Crystal; Case; Method; Remark; Ni-O bond length in the transition state (breaking bond) [Å]; Length of the forming O-H bond in the transition state [Å]; Magnitude of the TS imaginary frequency with the slab atoms held fixed [cm^-1]; Bader charge on the adsorbate in the transition state (net) [e]; ZPVE correction to the forward barrier height [eV]
reaction Ni(dmap)2* + H* → Ni(dmap)* + Hdmap* on Al-terminated Ni2Al3(10-11); Hdmap: 1-dimethylamino-2-propanol, dmap: 1-dimethylamino-2-propoxide; rev-vdW-DF2; "the barrier may be far too high, as the path may not begin at the reactant's lowest pose; an earlier saddle may be higher"; 2.60; 1.20; 990; -3.00; -0.08